Computed values

| Compound | Symmetry | System | Method | Result |
|---|---|---|---|---|
| cubic TiRh | Pm-3m | in the unit cell of FeRh | WC | density of states within about 0.2 eV of the Fermi energy 1.286 states/eV per atom; ⟨v<sub>F</sub>⟩ 3.732 10⁵ m/s |
| tetragonal In<sub>2</sub>NAs | P-4m2 | - | r²SCAN | density of states within about 0.2 eV of the Fermi energy 0.089 states/eV per atom; G<sub>VRH</sub> 32.33 GPa; Hill-averaged Young's modulus 86.18 GPa; C<sub>11</sub> 137.4 GPa; C<sub>12</sub> 54.21 GPa; C<sub>13</sub> 70.66 GPa |
| Ru2AsS | Pmm2 | at 5 GPa | GGA-PBE | density of states within about 0.2 eV of the Fermi energy 0.500 states/eV per atom; ⟨v<sub>F</sub>⟩ 3.798 10⁵ m/s |
| Ga2Pb | Fd-3m | - | LDA | density of states within about 0.2 eV of the Fermi energy 0.424 states/eV per atom |
| hexagonal MoReS<sub>4</sub> | P-6m2 | at p = 1.5 GPa | optB88-vdW | density of states within about 0.2 eV of the Fermi energy 0.638 states/eV per atom |
| Fe4Co3Pt | Cmmm | -2% uniaxial strain along [010] | GGA-PBEsol | density of states within about 0.2 eV of the Fermi energy 0.926 states/eV per atom; spin polarization around the Fermi energy -56.52 %; largest local magnetic moment (spin contribution) 2.695 μ_B; energy relative to the unstrained structure 2.088 meV atom⁻¹; axial stress under uniaxial loading (tensile positive) -2.731 GPa |
| rhombohedral Ti<sub>2</sub>CN | R-3m | shear strain of +2.25% between the [0001] and [11-20] directions | GGA-PBEsol | density of states within about 0.2 eV of the Fermi energy 0.323 states/eV per atom; ⟨v<sub>F</sub>⟩ 6.079 10⁵ m/s; energy relative to the unstrained structure 3.452 meV atom⁻¹; shearing stress 4.990 GPa |
| monoclinic BiVAs<sub>2</sub>Cl<sub>2</sub> | Pm | in the unit cell of LuVAs<sub>2</sub>Cl<sub>2</sub> | PBE+D3(BJ) | density of states within about 0.2 eV of the Fermi energy 0.577 states/eV per atom; spin polarization around the Fermi energy 23.49 %; largest local magnetic moment (spin contribution) 1.666 μ_B |